Simulation summary

Within PBEsol, ScTi2N3 [Immm] (remark: without LO-TO splitting) is found to have a highest phonon wavenumber at q = 0 (without LO–TO splitting) of 617 cm^-1. Within SevenNet-0 (machine-learned potential), Sn6S2SeTe3 [C2/m] (remark: without LO-TO splitting) is found to have a highest phonon wavenumber at q = 0 (without LO–TO splitting) of 144 cm^-1. trigonal TiNbCAs [P-3m1] was studied in PBEsol (remark: without LO-TO splitting), where its highest phonon wavenumber at q = 0 (without LO–TO splitting) equals 640 cm^-1. Within PET-OMAD-S (machine-learned potential), rhombohedral Ga4AlN2P3 [R3m] (remark: without LO-TO splitting) is found to have a highest phonon wavenumber at q = 0 (without LO–TO splitting) of 680 cm^-1. Within PET-MAD-S 1.6 (machine-learned potential), orthorhombic PdSnS [Pca2_1] (remark: without LO-TO splitting) is found to have a highest phonon wavenumber at q = 0 (without LO–TO splitting) of 303 cm^-1. IrRhCoCu [P3m1] was studied in r²SCAN (remark: without LO-TO splitting), where its highest phonon wavenumber at q = 0 (without LO–TO splitting) equals 297 cm^-1. trigonal Hf2Pd3In [P-3m1] was studied in PBEsol (remark: without LO-TO splitting), where its highest phonon wavenumber at q = 0 (without LO–TO splitting) equals 150 cm^-1. rhombohedral Nb7Mn6 [R-3m] was studied in PET-OMat-S (machine-learned potential) (remark: without LO-TO splitting), where its highest phonon wavenumber at q = 0 (without LO–TO splitting) equals 294 cm^-1. Within PET-OMAD-S (machine-learned potential), tetragonal Sc4TiIr5 [P4/mmm] (remark: without LO-TO splitting) is found to have a highest phonon wavenumber at q = 0 (without LO–TO splitting) of 330 cm^-1. Within rVV10, monoclinic InSbTe2 [P2_1/m] (remark: without LO-TO splitting) is found to have a highest phonon wavenumber at q = 0 (without LO–TO splitting) of 131 cm^-1. Within PET-OMAD-S (machine-learned potential), orthorhombic LaIrAl [Pnma] (remark: without LO-TO splitting) is found to have a highest phonon wavenumber at q = 0 (without LO–TO splitting) of 272 cm^-1. TiFe3Al2 [P4/mmm] was studied in EAM (force field) (remark: without LO-TO splitting), where its highest phonon wavenumber at q = 0 (without LO–TO splitting) equals 269 cm^-1.